With PET-MAD-S 1.6 (machine-learned potential), we obtain for LiHBrI (Pm) a formation energy of -0.86 eV/atom.
With r²SCAN+D3(BJ), we obtain for Bi₂H₂ClI₃ (P3m1) a formation energy of -0.37 eV/atom.
With vdW-DF, we obtain for Ni3Sn-type InTi₃ (remark: doubtful: it includes the strain energy of another functional's geometry) a formation energy of -0.06 eV/atom.
Calculations on AlGaNa₂O₄ (I-4) with DFT (LDA) yield a formation energy of -2.52 eV/atom.
Calculations on ZnRh₂Pt (Cmmm) with PET-MAD-S 1.6 (machine-learned potential) yield a formation energy of -0.28 eV/atom.
Calculations on Ti₂Ta₂GeSi (P4mm) with DFT-PBEsol yield a formation energy of -0.56 eV/atom.
Calculations on SnAlMn (I4mm) with DFT (LDA) yield a formation energy of 0.08 eV/atom.
Calculations on InGa2NAs2 (Cm) with PET-OMAD-S (machine-learned potential) yield a formation energy of -0.15 eV/atom.